DFT results

- hexagonal Hf4 In1 Mg1 N2 (P-6m2, no. 187): PET-MAD-S 1.6 (machine-learned potential) elastic constant C44 59.24 GPa, Poisson's ratio (Hill average) 0.242, longitudinal speed of sound in a polycrystal 4.487 km/s, transverse speed of sound in a polycrystal 2.616 km/s, elastic Debye temperature 335.8 K
- rhombohedral Al1 S6 Sc1 Zn3 (R3m, no. 160): PET-OMAD-S+D3(BJ) (machine-learned potential) elastic constant C44 23.47 GPa, Poisson's ratio (Hill average) 0.354, longitudinal speed of sound in a polycrystal 5.472 km/s, transverse speed of sound in a polycrystal 2.600 km/s, elastic Debye temperature 325.6 K
- tetragonal Hf1 Pt8 (I4/mmm, no. 139): SevenNet-0 (machine-learned potential) elastic constant C44 43.43 GPa, Poisson's ratio (Hill average) 0.433, longitudinal speed of sound in a polycrystal 3.657 km/s, transverse speed of sound in a polycrystal 1.256 km/s, elastic Debye temperature 168.7 K
- Hf2RuZn (Fm-3m): HSE elastic constant C44 76.33 GPa, Poisson's ratio (Hill average) 0.320, longitudinal speed of sound in a polycrystal 4.491 km/s, transverse speed of sound in a polycrystal 2.312 km/s, elastic Debye temperature 296.5 K